HfSnO4 in Cmmm (-2.25% biaxial strain in the (100) plane) was studied in r²SCAN, where its unit-cell parameter a equals 6.835 Å, its cell length b equals 6.665 Å, its lattice parameter c equals 3.126 Å, its calculated density equals 8.424 g cm⁻³, its mean NN distance equals 2.042 Å and its d_min(O–first shell) equals 2.032 Å.

Within HSE, W₃Te₄ in P6₃/m, No. 176 is found to have a lowest zone-center optical phonon frequency (negative if imaginary) of 52.48 1/cm.

Within HSE, WTaN₂ in Pmc2₁, No. 26 (constrained to the TaNbN₂ lattice) is found to have a density of electronic states g(E) within roughly 0.2 eV on either side of the Fermi level of 0.400 states/eV per atom.

CuIr₂Mo in I4/mmm, No. 139 was studied in GGA-PBEsol, where its intrinsic resistivity at 300 K equals 13.2 uOhm cm.

Within HSE, L21 AlRu₂Nb (+0.8% uniaxial strain parallel to [001]) (remark: without LO-TO splitting) is found to have a highest optical phonon frequency at Γ of 312 1/cm.

Co₄Zr₃Ge₄ in Immm, No. 71 (under biaxial strain of -2.4% in the (001) plane, other dimensions fixed) was studied in PET-OMat-S (machine-learned potential), where its strain energy equals 21.98 meV/atom and its mean in-plane stress (negative in compression) equals -10.32 GPa.

Within PET-OMat-S (machine-learned potential), MoTi₄Nb₃ in P4/mmm, No. 123 is found to have an enthalpy of formation of 0.04 eV per atom.

Within optB88-vdW, Ga₂IrCu in Fm-3m, No. 225 is found to have a density of electronic states g(E) within roughly 0.2 eV on either side of the Fermi level of 0.398 states/eV per atom and a Fermi-surface average of v_F of 8.001 10⁵ m/s.

W₃Te₅S in Cm, No. 8 was studied in PBE0-1/3, where its theoretical minimum direct band gap equals 2.503 eV.

Within GGA-PBEsol, Au₃Na₂KSbAs in R3m, No. 160 is found to have a S-wave velocity of the polycrystalline material of 1.438 km s⁻¹ and a Debye characteristic temperature from elastic data of 164.4 K.

GaAuCaSr in R3m, No. 160 was studied in SevenNet-l3i5 (machine-learned potential), where its atomic volume equals 34.5 A^3/atom.

ZnRuZrHf in I4/mmm, No. 139 was studied in GGA-PBEsol, where its elastic constant C44 equals 67.49 GPa, its Hill-averaged Poisson ratio equals 0.319, its longitudinal sound velocity v_l (polycrystalline) equals 4.769 km s⁻¹, its S-wave velocity of the polycrystalline material equals 2.459 km s⁻¹ and its Debye characteristic temperature from elastic data equals 317.6 K.